First-principles data

Within HSE06, Li2ZnIn2Se4S (space group Cm) is found to have a calculated electronic band gap of 2.4 eV.
Within HSE06+D3(BJ), LuH2Br (space group R-3m) is found to have a V/N of 14 Å³ per atom.